dangling bond on a silicon atom with two Si and one O nearest neighbors, in the vicinity of the interface of the Si(001)/SiO2/Hf0.5Zr0.5O2 stack, 0.5 Å into the Si from interface 4, the lower (001) face of Si against SiO2, total charge 0, reaction: Si• + H2 → Si-H + H
functional: HSE06
remark: one path at one site in one model; the released atom ends up bonded, not free; this method missed its lab check
forward energy barrier: 1.03 eV
E_a,rev: 1.42 eV
energy of reaction (final minus initial state): -0.38 eV

bare TiN(100), reaction MoF6 → MoF5* + F* at a full inhibitor layer of aniline (bound by aniline → C6H6N* + ½ H2; 4.5 per nm²), less one molecule per cell,, 1.78 nm² cell, gas at 10 Pa
functional: transition-state theory on r2SCAN+rVV10
remark: not checked against measurements; from a constrained structure, not a true saddle; the adsorbed precursor is ionized, so this holds only at about one per cell; the rate leaves out the wait in a deeper state, so may be far too fast; the top may be a constrained point on the way into the layer; with estimated vibrations
Arrhenius activation energy referenced to the adsorbed state at 400 °C: 0.08 eV
log10 of the forward prefactor in s⁻¹ at 400 °C, with the adsorbed state as the initial state: 12.2
decadic logarithm of the rate coefficient in s⁻¹ for reaction out of the adsorbed state at 400 °C: 11.6